## HfO2 on SiO2/Si(001), model's 12 Hf atoms bonded to seven O in the amorphous HfO2 in a stack
PBEsol on HSE06 geometries results
remark: atoms' shifts narrowly missed their lab check; one small model of the interface; the frozen core made Hf's shifts 21% too large in test molecules
mean initial-state Hf 4f binding-energy shift (relative to the mean line inside the amorphous HfO2): -0.02 eV
lowest initial-state Hf 4f binding-energy shift (relative to the mean line inside the amorphous HfO2): -0.32 eV
highest initial-state Hf 4f binding-energy shift (relative to the mean line inside the amorphous HfO2): 0.38 eV